Compound; Space group; System; Functional; Result
Ti2Sc2S7; C2/m, #12; -; LDA+U; volume 22.8 Å³ per atom
MgCdCuO3; Cmcm; -; PET-OMat-S (machine-learned potential); volume 12.7 Å³ per atom
AlBN2; Amm2, #38; -; HSE06@PBE; theoretical band gap 3.87 eV
Pb6SSe5; C2/m, #12; at a pressure of 1 GPa; GFN1-xTB (tight binding); volume 25.2 Å³ per atom